First-principles data

* beta-Ga2O3 (space group C2/m), Cr on Ga's site, charge +2, spin 1/2, on the Ga site with 4 O at a mean 1.84 Å, about Cs symmetry, nucleus: Ga with 6 O at 1.91 to 2.14 Å, 3.4 Å from the atom with the most spin, mean of 2 alike: r²SCAN on HSE06 geometries ⁶⁹Ga quadrupole coupling constant 23.4 MHz, N↑ − N↓ in the atom's Voronoi cell 0.001 electrons